Within LC-ωPBE, Cs-site Rb in rhombohedral Cs1 Gd1 S2 (R-3m, no. 166) (1 out of 7) is found to have a computed widest DOS gap near the Fermi level EF of 7.532 eV, a computed HOMO-LUMO gap of 7.532 eV, a cell spin magnetic moment of 49 Bohr magnetons and a highest spin magnetic moment among all atomic sites of 6.987 Bohr magnetons.
Nb substituting for Ti in TiCr2 (Fd-3m) (1 in 8) was studied in HISS, where its DOS near EF (about ±0.4 eV) equals 0.349 states/eV per atom.
Within DFT-HSE06, the neutral Si vacancy (site 4 of 5) in monoclinic Ge3 Ni6 Pt2 Si5 (Pm, no. 6) (32-site supercell, all Δμ = 0 relative to the elemental phases) (remark: doubtful: it includes the strain energy of another functional's geometry) is found to have an E_form of 2.01 eV.
tetragonal Al1 Fe2 W1 (P4/mmm, no. 123) was studied in EAM (force field), where its bulk modulus B0 equals 144 GPa.
The (11-20) surface plane of rhombohedral Cd3 Mg2 S3 Se2 (R3m, no. 160) (8.3 Å thick film) was studied in r2SCAN+D4, where its ionization energy equals 6.14 eV.
Within DFT-PBEsol, Al-site Li (site 2 of 2) in D022 vanadium trialuminide (I4/mmm, no. 139) (1 out of 27) (remark: doubtful: the average over energy may be far from the value at the Fermi level itself, and can even change the other way) is found to have a DOS near EF (about ±0.4 eV) of 0.367 states/eV per atom.
Within PBEsol+DMFT, the (100) surface plane of tetragonal Ge1 V1 Y1 (P4/nmm, no. 129) (9.6 Å thick film) is found to have a computed bandgap energy of 0.00 eV.
tetragonal As2 Ba1 Pt2 (I4/mmm, no. 139) was studied in vdW-DF3-opt2, where its computed bandgap energy equals 0.00 eV.
The (010) surface of TiW3 (Immm) (4.4 Å film) was studied in SevenNet-0 (machine-learned potential), where its specific surface energy equals 2.77 J/m2.
Within DFT-r2SCAN, tetragonal Fe1 Pt1 Rh2 (I-4m2, no. 119) is found to have a formation energy of -0.17 eV/atom.
A neutral O self-interstitial in tetragonal Ir1 O4 Rb4 (I4/m, no. 87) (36-site supercell, all Δμ = 0 relative to the elemental phases) was studied in r2SCAN+rVV10 (remark: not the ground state; doubtful: it includes the strain energy of another functional's geometry), where its E_form equals -0.77 eV.
trigonal ordered Sn1.5Si5.5C (P3m1, no. 156) was studied in PET-MAD-S 1.6 (machine-learned potential), where its elastic tensor component C44 equals 40.59 GPa, its Poisson's ratio (Hill) equals 0.271 and its calculated Vickers hardness (empirical relation) equals 7.085 GPa.
Within DFT-PBEsol, trigonal Hg3 Mg6 S5 Se1 Te3 (P31m, no. 157) is found to have an enthalpy of mixing ΔH_mix from the P3m1 end members HgMg2Se2Te and HgMg2S2Te of -1.358 meV per atom.
Within DFT-PBEsol, a neutral C interstitial in hexagonal Co6 Nb1 W1 (P-6m2, no. 187) (24-atom supercell) is found to have a DOS near EF (about ±0.4 eV) of 0.793 states/eV per atom, a spin polarisation in the vicinity of the Fermi level of -7.06 %, a cell spin magnetic moment of 3.827 Bohr magnetons and a highest spin magnetic moment among all atomic sites of 0.303 Bohr magnetons.
Within DFT (LDA), the (11-20) surface of FeCo2Ni2 (R3m) (6.1 Å film) is found to have a DOS near EF (about ±0.2 eV) of 1.333 states/eV per atom, a spin polarisation in the vicinity of the Fermi level of -76.72 % and a highest spin magnetic moment among all atomic sites of 3.088 Bohr magnetons.
The (100) surface plane of tetragonal Pt1 Ru1 Sc1 Sn1 (I-4m2, no. 119) (4.3 Å thick film) was studied in DFT-HSE06, where its computed bandgap energy equals 0.00 eV.